When an F atom (in F4W; bonded to W, and to Co of the surface; one of 2 alike) of the adsorbed product of the step WF5* → WF4* + F* (earlier: WF6 dissociates at its bond to F) on uncovered (0001) face of cobalt (coverage = 1.19/nm2) is calculated with RPBE ΔSCF on r2SCAN+rVV10 geometries (remark: not checked against measurements; the product may have lower forms), the BE(F 1s) + Φ(adsorbate-free surface) − BE(F 1s, F bonded to W in WF₆ gas) is -3.75 eV.
When the reaction HCOOH* → HCOO* + H* on Mo(321) precovered with 10.8 F per nm² (1.11 nm² cell) is calculated with RPBE//rev-vdW-DF2 (remark: the reactant is unbound in this method, so this means little), the forward activation barrier from the adsorbed reactant is 0.88 eV.
We ran DFT (r2SCAN) on 4H-SiC:Zn (P63mc, [Zn] = 3.0×10²¹ cm⁻³, 6.25% of Si sites) (ordered array of neutral impurities on hexagonal (h) sites, 4 nearest-neighbor C, pure host's r2SCAN lattice, local symmetry 3m, spin-orbit coupling neglected) (remark: not checked against measurements; another form is close in energy, and other methods may prefer it; its carriers are neither clearly free nor bound; the valence band edge is ill-defined) and found that its shift of the lowest majority-spin VBM-derived level upon doping is -0.253 eV, its majority-spin VB edge spectral weight in the lowest split component is 54 %, its dopant-induced shift ΔE of the second-lowest sublevel of the majority-spin valence-band edge is 0.587 eV and its share of the valence-band-edge spectral weight in its second-lowest split component (majority spin) is 38 %.
We ran optB86b-vdW on r2SCAN geometries on a substitutional Be impurity at the Al site in Ni₂Al₃ (P3̄m1, trigonal) (energetically preferred site among the inequivalent ones) (remark: not checked against measurements) and found that its solution energy of Be relative to bulk Be and bulk Al is 0.90 eV.
We ran DFT (r2SCAN) on an O atom (bonded to 3 Ga; 2.77 Å from the defect) at interstitial H (charge +1; as a hydroxyl; nearest metals Ga at 2.3 Å, Ga at 2.5 Å, Ga at 2.5 Å, Ga at 2.7 Å and Ga at 3.2 Å) in amorphous In-Ga oxide (In:Ga = 1:5) (remark: such values missed their lab check; a learned potential made the glass) and found that its NQCC C_Q for ¹⁷O is 5.23 MHz and its asymmetry parameter of the nuclear quadrupole interaction is 0.67.
When one Sc adatom on free-standing monolayer h-BN with a tetravacancy (one N and its three neighbours removed) whose 6 rim atoms each hold one H (as adsorbed, periodic sheet model with 74 atoms) is calculated with r2SCAN+rVV10, the HOMO energy referenced to vacuum at the atom-bearing face is -3.46 eV and the lowest unoccupied molecular orbital (LUMO) energy with respect to the vacuum on the atom's side of the sheet is -2.27 eV.
We ran LAK on r2SCAN geometries on an O atom (bonded to 3 Ga; 3.78 Å from the defect) at an O vacancy holding one H (charge +1; as H on metal; the missing O was bonded to 1 In and 3 Ga; nearest metals Ga at 1.9 Å, Ga at 2.1 Å, Ga at 2.5 Å, In at 2.5 Å and Ga at 3.2 Å) in amorphous In-Ga-Zn oxide (In:Ga:Zn = 1:4:1) (remark: such values missed their lab check; a learned potential made the glass) and found that its NQCC C_Q for ¹⁷O is 4.29 MHz.
When an ordered monolayer of the alcohol C4H10O (R-OH → RO* + H*, R = butyl, H* on a surface anion) on bare hexagonal La2O3(0001) (3.74 molecules per nm², 2 per cell) is calculated with rev-vdW-DF2 (remark: this kind of calculation missed its lab check; such tilts were far too large; includes a rearrangement of the surface), the average tilt of the tails away from the perpendicular to the surface is 45 degrees.
We ran r2SCAN+rVV10 on an m-Hf₀.₅Zr₀.₅O₂ (111) slab in vacuum (P21/c, 5 cation layers) (4 HF adsorbed on each side of the slab per 49 Å² cell, alternating Hf and Zr cation planes) (remark: not checked against measurements; sensitive to the arrangement of H; the k-mesh can miss a band edge) and found that its electron affinity from the bulk CBM at the surface with the lower vacuum level is 3.57 eV.
We ran harmonic transition-state theory on r2SCAN+rVV10//rev-vdW-DF2 on the reaction AlCpI2* → AlI2* + (Cp)* on Al/Cu-terminated η2-CuAl(001) (axes b < c < a) (remark: the same calculation in rev-vdW-DF2 missed its lab check on barriers) and found that its log₁₀(k_−1/s⁻¹), reverse step, per site with θ = 1 for each reacting adsorbate, T = 300 °C is 5.5 and its log10 of the reactive sticking coefficient at 300 °C is 0.0.
We ran transition-state theory on rev-vdW-DF2 on r2SCAN+rVV10 geometries on one N2 molecule in amorphous Sc2O3 (remark: not checked against measurements; a learned potential made the glass; for the intact gas, which may also react with the glass; uncertain by an order of magnitude or more; a real film may be far more permeable; in some cells a lower path may be missing, or the gas is partly an ion, which semilocal DFT favours, or one of the path's saddles is unconfirmed, so the barrier may be too low) and found that its decadic logarithm of the gas permeability coefficient in mol/(m s Pa), low-concentration limit, 25 °C, median of 5 model cells is -86.7, its decadic logarithm of the gas permeability coefficient in mol/(m s Pa), low-concentration limit, 200 °C, median of 5 model cells is -60.5 and its decadic logarithm of the gas permeability coefficient in mol/(m s Pa), low-concentration limit, 400 °C, median of 5 model cells is -47.2.
We ran DD-PBE0 on HSE06 geometries on a pair made of a substitutional S atom and a substitutional Be atom in cubic diamond (C) (charge -1, spin 1/2, about Cs symmetry, nucleus: C with 4 C at 1.51 to 1.56 Å, 2.96 Å from the atom with the most spin, mean of 2 alike) and found that its ¹³C Fermi contact term a is 31.6 MHz, its ¹³C anisotropic hyperfine parameter b (A∥ = a + 2b) is 0.75 MHz and its net spin within the atom's Voronoi cell is 0.008 electrons.
When Lu on Hf's site in HfO2 (Pca21) (charge +1, spin 1, about C1 symmetry, nucleus: Hf with 7 O at 2.05 to 2.21 Å, 2.16 Å from the atom with the most spin) is calculated with PBEsol on HSE06 geometries (remark: a lower, rearranged state exists; the electron may be partly the host's own; the isotropic part lacks core polarization), the Hf-177 isotropic HFCC is -7.83 MHz and the ¹⁷⁷Hf anisotropic hyperfine parameter b (A∥ = a + 2b) is 0.25 MHz.
We ran DFT-PBEsol on the band of the Si-N stretch of NH2 bonded to Si (mixed with the motion of the slab's own bonds; 2 modes per cell) at the reacting site after the step N-H* + Ru(EtCp)(dmpd) → N-Ru(EtCp)* + Hdmpd (dmpd = 2,4-dimethylpentadienyl) on β-Si₃N₄(0001) with 6.0 NH₂/nm² and 6.0 NH/nm² (lateral cell size 1.5 nm²) (remark: the product may have lower forms) and found that its mean internuclear distance r of the bonds taking part in the stretch is 1.718 Å.
When an O atom (bonded to 1 In and 2 Zn; to 1 In, 1 Ga and 2 Zn without the defect; 3.86 Å from the defect) at interstitial H (charge +1; as a hydroxyl; nearest metals In at 2.6 Å, Zn at 2.7 Å, In at 2.8 Å, In at 2.8 Å and Ga at 2.9 Å) in amorphous In-Ga-Zn oxide (In:Ga:Zn = 5:1:6) is calculated with LAK on r2SCAN geometries (remark: such values missed their lab check; a learned potential made the glass), the NQCC C_Q for ¹⁷O is 4.98 MHz.
We ran HISS on a substitutional Au impurity at the Zn site in ZnSe (net magnetization 2 μB (q = +1), 1 μB (q = 0)) (remark: such values missed their lab check) and found that its vertical emission energy for radiative electron capture at charge state +1 is 2.43 eV and its vertical photoionization energy for hole emission from charge state +1 is 0.43 eV.